PBEsol+DMFT predicts that CoFeSnV [F-43m] has a largest screened d-shell local moment in the paramagnetic phase of 1.005 μB, a max. instantaneous d moment of 1.905 μB and a ratio of the quasiparticle effective mass to the band mass of 2.425.

PBEsol gives Cu3Ta [P4/mmm] a heat of formation of 0.35 eV/atom.